[DFT (PBEsol)] Nd/Al co-doped CaTiO3 perovskite (6 Nd replacing Ca and 6 Al replacing Ti per 8 f.u.), one quasi-random cell, stress-free (remark: not checked against measurements): energy of formation from the perovskites, 0.25 CaTiO3 + 0.75 NdAlO3 = 46.3 meV per formula unit